First-principles data

According to r²SCAN, AgCaLuTe3 (space group R3m) has a density ρ of 6.19 g/cm3, a decomposition energy (negative if stable) of 33 meV per atom and a cohesive energy per atom of 3.96 eV/atom.
According to r²SCAN+rVV10, ZrF4·3H2O (space group P-1) has a density ρ of 2.95 g/cm3, a decomposition energy (negative if stable) of -14 meV per atom and a cohesive energy per atom of 4.43 eV/atom. Experimentally, ZrF4·3H2O (P-1) has a density of 2.792 g/cm³ (single crystal).
At the r²SCAN level, CdCs2CuInS4 (space group Cc) shows a density ρ of 4.50 g/cm3, a decomposition energy (negative if stable) of 32 meV per atom and a cohesive energy per atom of 3.28 eV/atom.
At the r²SCAN level, Ca3N3Re (space group P63/m) shows a density ρ of 4.84 g/cm3, a cohesive energy per atom of 4.95 eV/atom and a total density of states (TDOS) at EF of 0.31 per eV per atom.
According to r²SCAN+rVV10, InS2Y (space group R-3m) has a density ρ of 4.39 g/cm3, a decomposition energy (negative if stable) of 65 meV per atom and a cohesive energy per atom of 4.91 eV/atom.
According to r²SCAN, CaMg3O4 (space group Pm-3m) has a density ρ of 3.45 g/cm3, a decomposition energy (negative if stable) of 154 meV per atom and a cohesive energy per atom of 5.20 eV/atom.
According to r²SCAN, CoFe2 (space group P4/mmm) has a density ρ of 8.26 g/cm3, a decomposition energy (negative if stable) of 5 meV per atom, a cohesive energy per atom of 4.85 eV/atom and a total density of states (TDOS) at EF of 0.45 per eV per atom.
According to GGA-PBEsol, AgPt2Ra2 (space group Immm) has a density ρ of 11.87 g/cm3 and a total density of states (TDOS) at EF of 0.37 per eV per atom.
According to HSE, NbO3Ra (space group Pm-3m) has a density ρ of 8.70 g/cm3 and a decomposition energy (negative if stable) of 43 meV per atom.
According to GGA-PBEsol, BaBi2 (space group Cmcm) has a density ρ of 8.71 g/cm3, a decomposition energy (negative if stable) of 18 meV per atom and a total density of states (TDOS) at EF of 0.37 per eV per atom.
According to r²SCAN, N4TaTi3 (space group Pm-3m) has a density ρ of 8.06 g/cm3, a decomposition energy (negative if stable) of 64 meV per atom, a cohesive energy per atom of 6.88 eV/atom and a total density of states (TDOS) at EF of 0.42 per eV per atom.
At the r²SCAN+rVV10 level, BiInS2 (space group P63/mcm) shows a density ρ of 6.17 g/cm3, a decomposition energy (negative if stable) of 18 meV per atom, a cohesive energy per atom of 3.40 eV/atom and a total density of states (TDOS) at EF of 0.05 per eV per atom.
According to r²SCAN, Cu2Ga3AsSe2S2 (space group I-4m2) has a density ρ of 5.09 g/cm3, a decomposition energy (negative if stable) of 23 meV per atom and a cohesive energy per atom of 3.60 eV/atom.
According to r²SCAN, zeta-N3Ti4 has a density ρ of 5.19 g/cm3, a decomposition energy (negative if stable) of 22 meV per atom, a cohesive energy per atom of 6.47 eV/atom and a total density of states (TDOS) at EF of 0.50 per eV per atom.
According to r²SCAN+rVV10, Ge4SeTe3 (space group P63mc) has a density ρ of 5.72 g/cm3, a decomposition energy (negative if stable) of 7 meV per atom and a cohesive energy per atom of 3.41 eV/atom.
At the r²SCAN level, CaF6Os2Sn6 (space group Fm-3m) shows a density ρ of 7.26 g/cm3, a decomposition energy (negative if stable) of 94 meV per atom and a cohesive energy per atom of 4.56 eV/atom.
At the GGA-PBEsol level, Hg2Se6Ta3 (space group P3m1) shows a density ρ of 9.39 g/cm3, a decomposition energy (negative if stable) of 28 meV per atom and a total density of states (TDOS) at EF of 0.75 per eV per atom.
At the r²SCAN+rVV10 level, Be2MgTe3 (space group Cc) shows a density ρ of 4.57 g/cm3, a decomposition energy (negative if stable) of 45 meV per atom and a cohesive energy per atom of 3.46 eV/atom.
According to r²SCAN, Be4Sb2SiTe3 (space group I-4m2) has a density ρ of 4.89 g/cm3, a decomposition energy (negative if stable) of 25 meV per atom and a cohesive energy per atom of 3.43 eV/atom.
According to r²SCAN, Ca9Pd (space group P-3m1) has a density ρ of 1.93 g/cm3, a decomposition energy (negative if stable) of 42 meV per atom, a cohesive energy per atom of 2.41 eV/atom and a total density of states (TDOS) at EF of 0.61 per eV per atom.
According to r²SCAN, C8N8Ni2W (space group I4/mcm) has a density ρ of 2.27 g/cm3, a decomposition energy (negative if stable) of 420 meV per atom and a cohesive energy per atom of 5.79 eV/atom.
At the r²SCAN level, B3Ru7 (space group P63mc) shows a density ρ of 10.84 g/cm3, a decomposition energy (negative if stable) of 72 meV per atom, a cohesive energy per atom of 6.41 eV/atom and a total density of states (TDOS) at EF of 0.81 per eV per atom. Measurements on B3Ru7 (P63mc) find a density of 10.789 g/cm³ (X-ray).
At the r²SCAN+rVV10 level, 2H-SSeW (space group P63mc) shows a density ρ of 8.45 g/cm3, a decomposition energy (negative if stable) of 7 meV per atom and a cohesive energy per atom of 5.48 eV/atom.
According to GGA-PBEsol, LaAlN2 (space group P212121) has a density ρ of 5.56 g/cm3 and a decomposition energy (negative if stable) of 89 meV per atom.
According to r²SCAN, CsF6Hg2Na (space group Pmc21) has a density ρ of 6.47 g/cm3, a decomposition energy (negative if stable) of 53 meV per atom and a cohesive energy per atom of 2.92 eV/atom.
At the r²SCAN level, Al10C10Ca4Mg (space group C2/m) shows a density ρ of 3.01 g/cm3, a decomposition energy (negative if stable) of 10 meV per atom and a cohesive energy per atom of 5.20 eV/atom.
According to r²SCAN+rVV10, MgS4Zn3 (space group I-42m) has a density ρ of 3.60 g/cm3, a decomposition energy (negative if stable) of 25 meV per atom and a cohesive energy per atom of 3.53 eV/atom.
At the r²SCAN level, alpha-TiO (space group C2/m) shows a density ρ of 4.95 g/cm3, a decomposition energy (negative if stable) of 55 meV per atom, a cohesive energy per atom of 6.51 eV/atom and a total density of states (TDOS) at EF of 0.12 per eV per atom. Experimentally, TiO (C2/m) has a density of 4.93 g/cm³ (α, monoclinic, theoretical density). Experimentally, TiO (cubic, Fm-3m) has a cohesive energy of 6.4335 eV per atom (0 K).
At the r²SCAN level, CaMgMn2O4 (space group Cmmm) shows a density ρ of 4.48 g/cm3, a decomposition energy (negative if stable) of 50 meV per atom and a cohesive energy per atom of 5.16 eV/atom.
According to r²SCAN, Rb7Se9Th2 (space group P2/m) has a density ρ of 4.41 g/cm3, a decomposition energy (negative if stable) of 30 meV per atom and a cohesive energy per atom of 3.78 eV/atom.
According to r²SCAN+rVV10, CN4Si2 (space group C2) has a density ρ of 2.32 g/cm3 and a cohesive energy per atom of 6.03 eV/atom.
According to r²SCAN+U, O3TiY (space group Pca21) has a density ρ of 4.86 g/cm3 and a decomposition energy (negative if stable) of 56 meV per atom.